Task: estimate the DFT-HSE06 result for YZr3Al8 (P3m1, #156).
Answer: DOS near EF (about ±0.4 eV) 0.311 states/eV per atom